With scalar-relativistic LDA, we obtain for a single gas-phase pair of neutral Y and Pt atoms (lowest electronic state found, relative to the separated-atom limit) (remark: not checked against measurements; lacks spin-orbit coupling, which matters here) an interatomic potential at 1.1 Å of 142.4 eV, an interatomic potential at 1.2 Å of 86.58 eV, an interatomic potential at 1.3 Å of 51.81 eV, an interatomic potential at 1.4 Å of 29.71 eV, an interatomic potential at 1.5 Å of 15.63 eV and an interatomic potential at 1.6 Å of 6.694 eV.

Calculations on a single gas-phase pair of neutral Li and Cu atoms (lowest electronic state found, relative to the separated-atom limit) with scalar-relativistic CCSD(T) (remark: not checked against measurements) yield an interatomic potential at 0.07 Å of 10675.5 eV, an interatomic potential at 0.1 Å of 6258.3 eV, an interatomic potential at 0.125 Å of 4374.7 eV, an interatomic potential at 0.15 Å of 3198.8 eV, an interatomic potential at 0.2 Å of 1840.6 eV and an interatomic potential at 0.25 Å of 1127.5 eV.

Calculations on an isolated pair of neutral Mn and Zn atoms (lowest electronic state found, relative to the separate atoms) with scalar-relativistic CCSD(T) (remark: not checked against measurements) yield an interatomic potential at 0.25 Å of 8034.6 eV, an interatomic potential at 0.3 Å of 5203.2 eV, an interatomic potential at 0.35 Å of 3562.1 eV, an interatomic potential at 0.4 Å of 2498.5 eV, an interatomic potential at 0.45 Å of 1716.8 eV and an interatomic potential at 0.5 Å of 1204.4 eV.

With scalar-relativistic Hartree-Fock, we obtain for a single gas-phase pair of neutral Al and Zr atoms (lowest electronic state found, relative to the separated-atom limit) (remark: not checked against measurements) an interatomic potential at 1.1 Å of 74.28 eV, an interatomic potential at 1.2 Å of 50.22 eV, an interatomic potential at 1.3 Å of 33.81 eV, an interatomic potential at 1.4 Å of 22.92 eV, an interatomic potential at 1.5 Å of 15.72 eV and an interatomic potential at 1.6 Å of 10.95 eV.

Calculations on a single gas-phase pair of neutral Mg and W atoms (lowest electronic state found, relative to the separated-atom limit) with scalar-relativistic PBE0 (remark: not checked against measurements; lacks spin-orbit coupling, which matters here) yield an interatomic potential at 2.6 Å of -0.630 eV.

Calculations on a single gas-phase pair of neutral Ca and Hf atoms (lowest electronic state found, relative to the separated-atom limit) with scalar-relativistic ωB97M-V (remark: not checked against measurements) yield an interatomic potential at 0.3 Å of 8239.8 eV, an interatomic potential at 0.35 Å of 5491.2 eV, an interatomic potential at 0.4 Å of 3769.6 eV, an interatomic potential at 0.45 Å of 2630.6 eV, an interatomic potential at 0.5 Å of 1877.3 eV and an interatomic potential at 0.6 Å of 1028.4 eV.

With scalar-relativistic MP2, we obtain for a single gas-phase pair of neutral Cl and Mo atoms (lowest electronic state found, relative to the separated-atom limit) (remark: not checked against measurements) an interatomic potential at 0.3 Å of 5113.1 eV, an interatomic potential at 0.35 Å of 3567.8 eV, an interatomic potential at 0.4 Å of 2514.6 eV, an interatomic potential at 0.45 Å of 1788.5 eV, an interatomic potential at 0.5 Å of 1309.6 eV and an interatomic potential at 0.6 Å of 757.8 eV.

With scalar-relativistic CCSD(T), we obtain for a single gas-phase pair of neutral Fe and La atoms (lowest electronic state found, relative to the separated-atom limit) (remark: not checked against measurements) an interatomic potential at 0.45 Å of 2979.9 eV, an interatomic potential at 0.5 Å of 2120.5 eV, an interatomic potential at 0.6 Å of 1146.6 eV, an interatomic potential at 0.7 Å of 667.8 eV, an interatomic potential at 0.8 Å of 395.2 eV and an interatomic potential at 0.9 Å of 232.0 eV.

Calculations on an isolated pair of neutral Mg and Ar atoms (lowest electronic state found, relative to the separate atoms) with scalar-relativistic r2SCAN (remark: not checked against measurements) yield an interatomic potential at 0.125 Å of 10895.9 eV, an interatomic potential at 0.15 Å of 7984.0 eV, an interatomic potential at 0.2 Å of 4639.9 eV, an interatomic potential at 0.25 Å of 2917.4 eV, an interatomic potential at 0.3 Å of 1965.7 eV and an interatomic potential at 0.35 Å of 1406.7 eV.

Calculations on an isolated pair of neutral Zr and Ba atoms (lowest electronic state found, relative to the separate atoms) with scalar-relativistic r2SCAN (remark: not checked against measurements; r2SCAN's free Zr atom has a configuration that isn't the lowest in CCSD(T)) yield an interatomic potential at 1.8 Å of 10.88 eV, an interatomic potential at 2 Å of 3.976 eV, an interatomic potential at 2.2 Å of 0.871 eV, an interatomic potential at 2.4 Å of -0.590 eV and an interatomic potential at 2.6 Å of -1.171 eV.

Calculations on an isolated pair of neutral P and Co atoms (lowest electronic state found, relative to the separate atoms) with scalar-relativistic MP2 (remark: not checked against measurements) yield an interatomic potential at 0.5 Å of 795.6 eV, an interatomic potential at 0.6 Å of 459.6 eV, an interatomic potential at 0.7 Å of 269.3 eV, an interatomic potential at 0.8 Å of 151.9 eV, an interatomic potential at 0.9 Å of 86.61 eV and an interatomic potential at 1 Å of 50.11 eV.

Calculations on a single gas-phase pair of neutral K and Sc atoms (lowest electronic state found, relative to the separated-atom limit) with scalar-relativistic Hartree-Fock (remark: not checked against measurements) yield an interatomic potential at 1.8 Å of 7.985 eV, an interatomic potential at 2 Å of 4.858 eV, an interatomic potential at 2.2 Å of 3.198 eV, an interatomic potential at 2.4 Å of 2.193 eV, an interatomic potential at 2.6 Å of 1.547 eV and an interatomic potential at 2.8 Å of 1.109 eV.